Calculated properties

Within TASK, carbon on oxygen's site with extra hydrogen near the interface of amorphous SiO2 on amorphous InGaZnO4, model 2 (1.7 Å deep in a-SiO2, measured from interface 1) (remark: one site in one model; shallow levels aren't counted; the passivant doesn't stay bonded at the defect; a nearby site is lower; a lower state of another sort isn't counted; includes a wider rearrangement of the stack; a more oxidized form may be more stable) is found to have a stable charge with the Fermi level at the VBM of amorphous InGaZnO4 of 5 e.